Computed values

Crystal; Space group; System; Method; Remark; Result
Ru(tmm)(CO)3 adsorbed on Ru(10-15); -; tmm: trimethylenemethane; r²SCAN+rVV10//rev-vdW-DF2; the same calculation in rev-vdW-DF2 missed its lab check on binding energies; "adsorption free energy in the harmonic approximation at 200 °C and 10 Pa -4.04 eV; adsorption free energy in the harmonic approximation at 300 °C and 10 Pa -3.74 eV; adsorption free energy in the harmonic approximation at 400 °C and 10 Pa -3.44 eV"
HfZrO4; No. 7; Ta_Hf, ordered phase of the alloy, minimum-energy defect configuration at each q; r²SCAN; not checked against measurements; "relaxation volume in charge state -1 with the Fermi level at the valence band maximum 1.1 Å^3; trace of the relaxation volume tensor for q = -1, EF at the CBM -1.0 Å^3"
alpha-Al2O3; No. 167; Hg_Al, charge -1, atom: Al with 6 O at 1.91 to 1.92 Å, 3.0 Å from the defect; PBEsol ΔSCF on r²SCAN geometries; such values missed their lab check, which had only other elements; ΔEB(Al 2p) relative to the perfect crystal -0.70 eV
amorphous In-Ga-Zn-O (In:Ga:Zn = 1:1:2); -; without defects; HSE06 on r²SCAN geometries; "such values missed their lab check; a learned potential made the glass"; "mean size of the quadrupole coupling C_Q of ⁶⁷Zn (highest of 6 quenched samples) 24.3 MHz; scatter (1σ) of the mean size of the quadrupole coupling C_Q of ⁶⁷Zn (over 6 quenched samples) 1.3 MHz; mean size of the quadrupole coupling C_Q of ⁷¹Ga (mean over 6 quenched samples) 16.2 MHz; mean size of the quadrupole coupling C_Q of ⁷¹Ga (lowest of 6 quenched samples) 14.0 MHz; mean size of the quadrupole coupling C_Q of ⁷¹Ga (highest of 6 quenched samples) 17.6 MHz; scatter (1σ) of the mean size of the quadrupole coupling C_Q of ⁷¹Ga (over 6 quenched samples) 1.3 MHz"
Al2SbAs; No. 115; Mg_i, alloy with an ordered atomic arrangement; DD-RSH-CAM; "a lower state may be missing; a further charge may be stable; this method missed its lab check"; "highest stable charge state 2 e; minimum stable charge q_min 0.00 e"
gas-phase dissociative ionization e⁻ + GeEt3 → GeEt2 + C2H5⁺ + 2 e⁻; -; -; PBE0-D3(BJ)//ωB97X-D3(BJ); not checked against measurements; thermochemical reaction threshold ΔE(0 K) 10.12 eV
reaction Mo(N(CH3)2)3(NH2)* → Mo(HN(CH3)2)(N(CH3)2)2(NH)* on Mo/N-terminated β-Mo2N(001); -; -; rev-vdW-DF2; this method puts whole depositions too far uphill; energy change of the surface reaction, each species adsorbed on its own 0.02 eV
Os2Al3-type Ru2Al3(110) / 4 atomic planes of hcp Ru(0001) / Os2Al3-type Ru2Al3(110) junction; -; stack listed bottom to top, 3:15:3 surface unit cells, maximum strain 2.3%, twist between close-packed rows of successive crystals 25° then 25°; r²SCAN; an idealized interface; "interlayer spacing (between the lower Ru2Al3 and the Ru) 2.29 Å; d_min(Al–Ru) between the lower Ru2Al3 and the Ru layer 2.44 Å; shortest Ru-Ru distance (between the lower Ru2Al3 and the Ru) 2.42 Å"
alpha-quartz SiO2; No. 154; Sb_Si, charge 0, spin 1/2, about C1 symmetry, nucleus: O with 1 Si at 1.63 Å and 1 Sb at 1.99 Å, 1.99 Å from the atom with the most spin; r²SCAN on HSE06 geometries; in a test radical the isotropic part was over 25% off the all-electron value; "¹⁷O Fermi contact term -101 MHz; oxygen-17 anisotropic hyperfine constant b, defined by A∥ = a + 2b -42.6 MHz"
polar orthorhombic (Pca21) HfO2 with Al on 3.12% of the cation sites, Gd on 3.12% of the cation sites and compensating vacancies on 1.56% of the O sites; -; stress-free, one quasi-random Hf30AlGdO63 cell, single domain, axis 1 the long one and 3 along the polarization as counted from fluorite; PBEsol; not checked against measurements; "piezoelectric constant e33 -1.39 C m⁻²; piezoelectric constant e31 -1.67 C m⁻²; piezoelectric constant e32 -1.38 C m⁻²; piezoelectric constant e15 -0.21 C m⁻²; piezoelectric constant e24 0.72 C m⁻²"
H2_ads + F_ads -> HF_ads + H_ads on TaSi2(10-12) (Si-terminated); -; -; harmonic transition-state theory on r²SCAN+rVV10//rev-vdW-DF2; "the same calculation in rev-vdW-DF2 missed its lab check on barriers; DFT didn't follow the whole path"; "log10 of the forward rate constant in site⁻¹ s⁻¹ at 200 °C and unit coverages -1.8; log10 of the forward rate constant in site⁻¹ s⁻¹ at 300 °C and unit coverages 0.0; log10 of the forward rate constant in site⁻¹ s⁻¹ at 400 °C and unit coverages 1.3; log10 kb (s⁻¹ per site, unit coverages) at 300 °C 7.8"
180° (10-10) wall in R3c-structured LiTaO3; -; X DW, -1% biaxial strain ⊥ Ps; HSE06 on r²SCAN+rVV10 geometries; not checked against measurements; "calculated energy gap (of a single domain, on the supercell's k-mesh) 5.46 eV; calculated energy gap (with the walls, on the supercell's k-mesh) 5.05 eV; valence-band edge shift with respect to the single domain 0.05 eV; CBM relative to the single-domain CBM -0.36 eV"